First-principles data

At the vdW-DF-cx level, 3C-Ag shows a density of states within about 0.4 eV of the Fermi level of 0.273 states/eV per atom.